First-principles data

Q: What does r²SCAN give for a dilute Cu solute in Nb8W7Si3B6 (space group I4/mcm)?
A: The volume change per Cu solute atom is 0.2 Å³.